Computed values

Within r²SCAN, the (210) surface plane of LiSbF4 (No. 198) (F (out of SbF2) termination above Sb, F, SbF (out of SbF2) and Li, from the bulk band edges) is found to have a valence band maximum below the vacuum level of 7.6 eV.
Within r²SCAN, the (110) surface of Y2(CN2)3 (C2/m) (ending in CN2 over Y, from the bulk band edges) is found to have a valence band maximum below the vacuum level of 5.9 eV.
Within HSE06, the (101) surface plane of KSmF4 (No. 62) (F termination above half a layer of F, K, half a layer of F and Sm, from the bulk band edges) (remark: 4f levels left out) is found to have a valence band maximum below the vacuum level of 9.3 eV.
The (001) surface plane of BaAu2GeS4 (No. 20) (half a layer of Ba termination above S, from the bulk band edges) was studied in HSE06, where its valence band maximum below the vacuum level equals 4.1 eV.
Within r2SCAN+rVV10, the (010) surface of V2Te9 (C2/c) (ending in 3 Te over 2 Te, from the bulk band edges) is found to have a valence band maximum below the vacuum level of 4.8 eV.
Within HSE06, the (100) surface plane of monoclinic LaTaO4 (No. 14) (O termination above LaO, from the bulk band edges) is found to have a valence band maximum below the vacuum level of 7.0 eV.
Within HSE06, the (0001) surface plane of 1T-VCl2 (Cl termination above V, from the bulk band edges) is found to have a valence band maximum below the vacuum level of 6.5 eV.
The (111) surface of BaZn2Si2O7 (Cmcm) (ending in Ba over 2 O, from the bulk band edges) was studied in HSE06, where its valence band maximum below the vacuum level equals 6.6 eV.